crystal, symmetry, functional, average DOS within approximately ±0.4 eV of the Fermi level [states/eV per atom]
ScTaMo4, F-43m, SCAN, 0.525